r2SCAN0 run on MgZnC (P4̄3m) finished: computed band-gap energy = 2.62 eV
HSE06 run on FePd₂PtNi₄ (Pmmm) finished: computed band-gap energy = 0.00 eV
HSE06+D3(BJ) run on C₁₀H₁₆N₂O₃Te₄ (C2/c) finished: computed band-gap energy = 2.46 eV
r2SCAN0 run on CsRbPtH₄ (I4̄m2), uniaxial strain ∥ [100]: +1% finished: computed band-gap energy = 4.43 eV
PBEsol0 run on GeSi₅ (C222) finished: computed band-gap energy = 1.58 eV
HSE06+D3 run on fcc Rn finished: computed band-gap energy = 6.07 eV
PBEsol run on Mg3Ga3Si2SbO14 (P321) finished: computed band-gap energy = 2.90 eV
r2SCAN+rVV10 run on CuCoSnSe₄ (Imma), in the CuCoSnS₄ lattice finished: computed band-gap energy = 0.17 eV